Simulation summary

formula & functional & remark & result \\
\hline
Al(CH$_3$CH(CH$_2$)CH$_3$)2Cl on Al/Ir-terminated IrAl(110) & rev-vdW-DF2 & an adsorbate has partly split & d$_{min}$(Al–Ir), adsorbate Al to surface Ir 2.50 angstrom; shortest Al(adsorbate)–Al(surface) bond length 3.17 angstrom; d$_{min}$(Cl–Al), adsorbate Cl to surface Al 2.56 angstrom; d$_{min}$(Cl–Ir), adsorbate Cl to surface Ir 2.57 angstrom; maximum Al-C bond length within the adsorbate 2.01 angstrom; longest C–C bond in the adsorbed species 1.53 angstrom \\
AlF$_2$/Ir(111) & rev-vdW-DF2 & - & d$_{min}$(Al–Ir), adsorbate Al to surface Ir 2.54 angstrom; maximum Al-F bond length within the adsorbate 1.72 angstrom \\